Q: What does MACE-MPA-0 (machine-learned potential) give for triclinic CsRbK$_{2}$PdPtTe$_{4}$ (P1, triclinic)?
A: The mixing energy relative to CsRbK$_{2}$Pt$_{2}$Te$_{4}$ and CsRbK$_{2}$Pd$_{2}$Te$_{4}$ in the C2 structure is -2.176 meV/atom.